DFT results

RPBE + dilute-defect thermodynamics gives an Al monovacancy in zirconium trialuminide (Al3Zr) in I4/mmm, #139 (D0_23-ordered, aluminum site at Wyckoff 4c) (remark: not checked against measurements) a low-T effective defect formation energy, E_f^eff, for the on-stoichiometry crystal of 1.55 eV. RPBE + dilute-defect thermodynamics gives Ca vacancy in CaSi in Cmcm (remark: not checked against measurements) a low-T effective defect formation energy, E_f^eff, for the on-stoichiometry crystal of 1.24 eV. PBEsol + dilute-defect thermodynamics gives a Ru monovacancy in Ru2Si in Pnma, #62 (4c Ru position, closest atom Si at 2.44 Å) (remark: not checked against measurements) a low-T effective defect formation energy, E_f^eff, for the on-stoichiometry crystal of 1.64 eV. r2SCAN + dilute-defect thermodynamics predicts that interstitial Al in AuAl2 in Fm-3m (remark: not checked against measurements) has a low-T effective defect formation energy, E_f^eff, for the on-stoichiometry crystal of 1.47 eV.